Computed values

| crystal | system | theory | remark | initial-state Ga 1s core-level shift (CLS) from the mean Ga binding energy in the defect-free film [eV] | change in the atom's initial-state Ga 1s binding energy on introducing the defect [eV] |
|---|---|---|---|---|---|
| amorphous InGaZnO4 cooled from the melt at 270 K/ps | Ga atom (bonded to 5 O; 3.64 Å from the defect) at an O vacancy holding two H (charge +2; as one H on metal and a hydroxyl; the missing O was bonded to 2 Ga and 1 Zn; nearest metals Ga at 1.8 Å, Zn at 1.9 Å, Ga at 2.4 Å, In at 2.8 Å and Zn at 3.6 Å) | r2SCAN | not checked against measurements; a learned potential made the glass; includes a lasting rearrangement of the glass; without the cell's charged background, about 0.2 eV higher per unit of positive charge; with the core hole its sign may differ | -0.02 | 0.05 |